Computed values

monoclinic hafnium oxide (P2_1/c, no. 14), interstitial H atom (H_{i}), charge 0, spin 1/2, about C1 symmetry, nucleus: Hf with 7 O at 2.04 to 2.25 Å, 4.29 Å from the atom with the most spin
functional: HSE06
remark: this charge is never the stable one; the isotropic part lacks core polarization
¹⁷⁷Hf HFC principal value Aii (lowest in magnitude): 14.2 MHz
¹⁷⁷Hf A-tensor eigenvalue of intermediate magnitude: 14.3 MHz
largest-magnitude principal value of the ¹⁷⁷Hf hyperfine tensor: 17.6 MHz